Hg2S6SeZn5 in Cm, N_S (site 1 of 6), 16.7% N-doped by HSE06 => calculated energy of the lowest unoccupied state relative to the highest occupied state 0.000 eV
CaCl6RbV in P312 by HSE06 => calculated energy of the lowest unoccupied state relative to the highest occupied state 2.844 eV, largest atomic spin magnetic moment 1.767 μ_B